Computed values

crystal  symmetry  system  method  computed band gap [eV]  experimental value
tetragonal InAgAu  P4/nmm, no. 129  -  DFT-HSE06  0.0  -
FePd2O6  P-31m  sheet, 1 layer  LDA+U  0.0  -
tetragonal CdTe  P4₂/mnm, no. 136  -  DFT-HSE06  1.7  CdTe (F-43m): band gap = 1.45 eV (bulk)
hexagonal InPt₃ (0001)  P6₃/mmc, no. 194  11.5 Å thin film  DFT-PBEsol  0.0  bulk InPt3 (Cu3Au type, Pm-3m): band gap = 0 eV (a metal, no gap)